DFT results

r2SCAN on HSE06 geometries run on 4H-SiC in P63mc, Si on C's site next to a vacancy of C, 4H polytype, charge -1, spin 1/2, on the quasi-cubic site of C and the quasi-cubic site of C, about C1 symmetry, nucleus: C with 4 Si at 1.87 to 1.96 Å, 4.64 Å from the atom with the most spin, mean of 2 alike (remark: in a test radical the isotropic part was over 25% off the all-electron value) finished: ¹³C Fermi contact term a = 59.8 MHz, ¹³C anisotropic hyperfine parameter b (A∥ = a + 2b) = 4.67 MHz